Simulation summary

r²SCAN predicts that Cr on Ga's site in InGaZnO4 (space group P2/m) (with its cations ordered, net spin 1 μB at charge +2 and 2 μB at charge +1) (remark: such energies were too low in their lab check) has a vertical emission energy if radiative (electron capture at charge +2) of 0.87 eV and a vertical photoionization energy (hole release from charge +2) of 0.93 eV.